Simulation summary

- 4H-SiC(0001), with one OH on each top Si atom, ordered monolayer of the aminosilane C6H17NSi (O-H* + R-SiMe2(NMe2) → O-SiMe2R* + HNMe2, R = ethyl), 3.05 molecules per nm², 1 per cell: BEEF-vdW on rev-vdW-DF2 geometries (remark: this kind of calculation missed its lab check; on the hexagonally stacked one of this polytype's two terraces; such changes were mostly too negative; the uncoated slab has two close forms, which differ in work function) ΔWF upon coating (vacuum-level offset, band bending not included) -0.08 eV
- pristine (111) facet of Pt, ordered monolayer of the phosphonic acid C10H6F17O3P (R-PO(OH)2 → RPO3H* + ½ H2, R = 1H,1H,2H,2H-perfluorodecyl), Γ = 3.75 molecules nm⁻², 1/cell: r²SCAN+rVV10 on rev-vdW-DF2 geometries (remark: this kind of calculation missed its lab check; such changes were mostly too negative) coating-induced work function change 0.07 eV
- pristine (111) facet of Ni, ordered monolayer of the phosphonic acid C2H7O3P (R-PO(OH)2 → RPO3H* + ½ H2, R = ethyl), Γ = 3.21 molecules nm⁻², 1/cell: optB88-vdW on rev-vdW-DF2 geometries (remark: this kind of calculation missed its lab check; such changes were mostly too negative; noisy by about 0.05 eV) coating-induced work function change -1.33 eV
- uncoated TiN(100) substrate, ordered monolayer of the thiol C6HF5S (R-SH → RS* + ½ H2, R = pentafluorophenyl), Γ = 3.2 molecules nm⁻², 2/cell: rev-vdW-DF2 (remark: this kind of calculation missed its lab check; such changes were mostly too negative) coating-induced work function change 2.20 eV
- unpassivated (110) face of rutile-structured TiO2, ordered monolayer of the carboxylic acid C11H5F17O2 (R-COOH → RCOO* + H*, R = 1H,1H,2H,2H-perfluorodecyl, H* on a surface anion), Γ = 2.09 molecules nm⁻², 2/cell: optB88-vdW on rev-vdW-DF2 geometries (remark: this kind of calculation missed its lab check; sensitive to the slab's thickness; such changes were mostly too negative) ΔWF upon coating (vacuum-level offset, band bending not included) -0.61 eV
- pristine (110) facet of Mo, ordered monolayer of the alcohol C10H5F17O (R-OH → RO* + ½ H2, R = 1H,1H,2H,2H-perfluorodecyl), Γ = 2.38 molecules nm⁻², 1/cell: BEEF-vdW on rev-vdW-DF2 geometries (remark: this kind of calculation missed its lab check; such changes were mostly too negative) coating-induced work function change -0.57 eV
- unpassivated (110) face of rutile-structured SnO2, ordered monolayer of the alcohol C12H26O (R-OH → RO* + H*, R = dodecyl, H* on a surface anion), Γ = 3.11 molecules nm⁻², 2/cell: BEEF-vdW on rev-vdW-DF2 geometries (remark: this kind of calculation missed its lab check; sensitive to the slab's thickness; such changes were mostly too negative) ΔWF upon coating (vacuum-level offset, band bending not included) -1.14 eV
- uncoated beta-Ga2O3(010), ordered monolayer of the amine C18H39N (R-NH2 → RNH2*, R = octadecyl), Γ = 1.46 molecules nm⁻², 1/cell: rev-vdW-DF2 (remark: this kind of calculation missed its lab check; such changes were mostly too negative) ΔWF upon coating (vacuum-level offset, band bending not included) -1.02 eV
- uncoated AlN(10-10) substrate, ordered monolayer of the phosphonic acid C11H25O4P (R-PO(OH)2 → RPO3H* + H*, R = 11-hydroxyundecyl, H* on a surface anion), Γ = 2.59 molecules nm⁻², 2/cell: optB88-vdW on rev-vdW-DF2 geometries (remark: this kind of calculation missed its lab check; such changes were mostly too negative; protons moved, so the layer isn't quite the equation's product) ΔWF upon coating (vacuum-level offset, band bending not included) 0.66 eV
- pristine (111) facet of Ag, ordered monolayer of the carboxylic acid C12H22O2 (R-COOH → RCOO* + ½ H2, R = undec-10-enyl), Γ = 3.97 molecules nm⁻², 2/cell: r²SCAN+rVV10 on rev-vdW-DF2 geometries (remark: this kind of calculation missed its lab check; such changes were mostly too negative) coating-induced work function change 0.21 eV
- pristine (0001) facet of Ru, ordered monolayer of the carboxylic acid C7H5F9O2 (R-COOH → RCOO* + ½ H2, R = 1H,1H,2H,2H-perfluorohexyl), Γ = 2.65 molecules nm⁻², 1/cell: optB88-vdW on rev-vdW-DF2 geometries (remark: this kind of calculation missed its lab check; such changes were mostly too negative; noisy by about 0.05 eV) coating-induced work function change -0.76 eV
- H/Ge(111) (1 ML, on-top sites), ordered monolayer of the alkyne C8H6 (Ge-H* + R-C≡CH → Ge-CH=CHR*, R = phenyl), Γ = 3.61 molecules nm⁻², 2/cell: r²SCAN+rVV10 on rev-vdW-DF2 geometries (remark: this kind of calculation missed its lab check; such changes were mostly too negative) ΔWF upon coating (vacuum-level offset, band bending not included) -0.83 eV